DFT results

We ran DFT-r2SCAN on the V-Rh-Pt compound V2Rh5Pt5 (space group C2/m) and found that its elastic stiffness C11 is 411 GPa, its elastic stiffness C12 is 215 GPa, its elastic stiffness C13 is 194 GPa, its elastic stiffness C22 is 405 GPa, its elastic stiffness C23 is 212 GPa and its elastic stiffness C33 is 408 GPa. We ran r2SCAN+rVV10 on SnSbTeSe2 (space group P2_1/m) and found that its elastic stiffness C46 is 1.1 GPa. When the Ta-W compound TaW2 (space group Fmmm) is calculated with DFT-r2SCAN, the elastic stiffness C44 is 130 GPa, the elastic stiffness C55 is 124 GPa and the elastic stiffness C66 is 82.7 GPa. When Ca3Na2Si3O10 (space group C2/c) is calculated with DFT-r2SCAN, the elastic stiffness C44 is 52.4 GPa, the elastic stiffness C55 is 53.5 GPa, the elastic stiffness C66 is 54.1 GPa, the elastic stiffness C15 is 37.6 GPa, the elastic stiffness C25 is 1.3 GPa and the elastic stiffness C35 is 16.1 GPa. When the indium molybdenum telluride InMo3Te3 (space group P6_3/m) is calculated with r2SCAN+rVV10, the elastic stiffness C11 is 49.9 GPa, the elastic stiffness C12 is 21.2 GPa, the elastic stiffness C13 is 26.6 GPa, the elastic stiffness C33 is 199 GPa and the elastic stiffness C44 is 28.5 GPa. We ran DFT-r2SCAN on K2Si2O5 (space group Cc) and found that its elastic stiffness C44 is 33.9 GPa, its elastic stiffness C55 is 28.4 GPa, its elastic stiffness C66 is 33.1 GPa, its elastic stiffness C15 is 5.0 GPa, its elastic stiffness C25 is 4.6 GPa and its elastic stiffness C35 is 3.2 GPa. When the Nb-Ni-Ga compound NbNi6Ga (space group P4/mmm) is calculated with DFT-r2SCAN, the elastic stiffness C11 is 316 GPa, the elastic stiffness C12 is 164 GPa, the elastic stiffness C13 is 174 GPa, the elastic stiffness C33 is 297 GPa, the elastic stiffness C44 is 137 GPa and the elastic stiffness C66 is 128 GPa. When ordered ZrSiTe0.5S0.5 (space group P4mm) is calculated with DFT-r2SCAN, the elastic stiffness C11 is 228 GPa, the elastic stiffness C12 is 47.2 GPa, the elastic stiffness C13 is 39.3 GPa, the elastic stiffness C33 is 65.2 GPa, the elastic stiffness C44 is 53.6 GPa and the elastic stiffness C66 is 101 GPa. We ran DFT-r2SCAN on YPt2Si2 (space group I4/mmm) (remark: elastically unstable) and found that its elastic stiffness C11 is 223 GPa, its elastic stiffness C12 is 71.6 GPa, its elastic stiffness C13 is 148 GPa, its elastic stiffness C33 is 265 GPa, its elastic stiffness C44 is 73.1 GPa and its elastic stiffness C66 is -14.2 GPa. We ran DFT-r2SCAN on the yttrium oxide Y2O3 (space group P2_1/m) and found that its elastic stiffness C46 is 8.2 GPa. When BOF (space group Cm) is calculated with r2SCAN+rVV10 (remark: elastically unstable), the elastic stiffness C11 is 21.4 GPa, the elastic stiffness C12 is 2.6 GPa, the elastic stiffness C13 is 15.8 GPa, the elastic stiffness C22 is 551 GPa, the elastic stiffness C23 is 1.2 GPa and the elastic stiffness C33 is 20.8 GPa. We ran r2SCAN+rVV10 on Th7Te12 (space group P-6) and found that its elastic stiffness C11 is 114 GPa, its elastic stiffness C12 is 47.7 GPa, its elastic stiffness C13 is 62.4 GPa, its elastic stiffness C33 is 103 GPa and its elastic stiffness C44 is 45.6 GPa.